Within DFT (PBEsol), monoclinic Pd$_2$PtZn$_2$O$_8$ in C2/m, no. 12 is found to have a median optical transition energy E$_{med}$ of 3.600 eV.

MnFeCo6Ga4 in I4/mmm was studied in DFT (PBEsol), where its electronic density of states near the Fermi level (within about 0.4 eV) equals 0.573 states/eV per atom, its spin polarization ratio near the Fermi energy equals 19.12 % and its highest spin moment of any atom equals 2.888 μ_B.

hexagonal NiCo$_5$Ge$_3$ in P6$_3$/mcm, no. 193 (at 4 GPa) was studied in DFT (r2SCAN), where its electronic density of states near the Fermi level (within about 0.4 eV) equals 0.750 states/eV per atom, its spin polarization ratio near the Fermi energy equals -10.82 % and its highest spin moment of any atom equals 1.351 μ_B.

Within DFT (PBEsol), triclinic SrLaZnNbO$_6$ in P1, no. 1 (on the lattice of BaLaZnNbO6) is found to have a mean NN distance of 2.086 Å and a mean Sr-site bond distance (CN = 12) of 2.869 Å.